The recoil ejection of SiF from the surface of H-passivated Si(100)-2×1 (one H on every dimer atom) after H-to-F exchange at an areal density of 1.7 nm⁻² (SiF group with 3 Si–Si bonds to the solid and its Si at 1.51 Å below the outermost atom, launched as a whole with 8.683 eV along the outward normal, 1.18 nm² surface cell, T = 0 K, single trajectory) was studied in r2SCAN molecular dynamics, where its PE gain (t = 101.8 fs) equals 6.73 eV and its PE gain (t = 128.8 fs) equals 6.87 eV.

Within r2SCAN molecular dynamics, the recoil ejection of W from the surface of initially clean W(110) surface with H at a coverage of 14.2 × 10¹⁴ cm⁻² (kick along the outward normal to the W atom, which has 10 W-W and 3 W-H bonds to the surface and lies 1.10 Å below the highest atom, 0.85 nm² cell at 0 K, one trajectory after a recoil of 11.39 eV) is found to have a PE gain (t = 170.9 fs) of 9.98 eV, a PE gain (t = 227.29 fs) of 9.96 eV and a PE gain (t = 296.69 fs) of 9.90 eV.